With HSE06, we obtain for (PH4)Cl·3HF (P1) a computed direct band gap of 6.25 eV. With HSEsol, we obtain for In3AgPd2Ti3Li2 (Imm2, #44) a computed direct band gap of 0.57 eV, a computed band gap with SOC of 0.57 eV, a volumetric mass density of 7.46 g/cm^3 and an E_compound − E_competing phases of 85 meV atom⁻¹.